First-principles data

[PBEsol on r²SCAN+rVV10 geometries] short-circuited Pt(111)/wurtzite Al₀.₆₇Sc₀.₃₃N(0001)/Pt(111) capacitor, 8 cation planes thick, ordered alloy with zigzag chains of the rarer cation, fcc Pt strained to fit the film, abrupt single-domain model, with W in place of the metal of the electrode's first plane at its top interface (remark: not checked against measurements; an electrode reconstructed; such voltages were far off in lab checks, mostly with the wrong sign): built-in potential at zero displacement field (top minus bottom electron barrier) = -0.82 V
[RPBE on r²SCAN+rVV10 geometries] ferroelectric o-phase (Pca21) HfO₂ (001) layer between two grounded Ti-terminated TiN (111) contacts, 8 cation planes thick, rock-salt TiN strained to fit the film, abrupt single-domain model, polarization counted from cubic fluorite, with 1 O removed for each outermost cation at its top interface (remark: not checked against measurements; electrons in the film probably pin an interface's barrier; such voltages were far off in lab checks, mostly with the wrong sign): built-in potential at zero displacement field (top minus bottom electron barrier) = -0.34 V